Simulation summary

A surface Al atom (bonded to 4 O; 3.4 Å below the adsorbate-free surface's top heavy atom) beside intact adsorbed MoF6 on amorphous Al2O3 with 7.2 OH per nm² (coverage 0.90 per nm²) was studied in r²SCAN on r²SCAN+rVV10 geometries (remark: one small patch, and a learned potential made the glass; the surface is metastable, as it has a lower form; includes a rearrangement of the slab; at best metastable, as a reacted form is lower; a bond of the surface opens), where its ground-state partial charge on Al from Bader analysis equals 2.48 e and its Bader charge on Al in the core-hole state, including the charge of the hole equals 2.92 e.

Within r²SCAN on r²SCAN+rVV10 geometries, a surface Al atom (bonded to F and 3 N; 1.7 Å below the adsorbate-free surface's top heavy atom) beside reacted AlMe2Cl (split into C2H6Al (on Al and F) and Cl (on Al)) on AlN(0001) with 3/4 ML of F (1 ML = one per top-layer Al atom) (adsorbed at an areal density of 1.00/nm²) (remark: the slab has an unscreened polarization field; other products may be lower) is found to have a ground-state partial charge on Al from Bader analysis of 2.43 e and a Bader charge on Al in the core-hole state, including the charge of the hole of 2.78 e.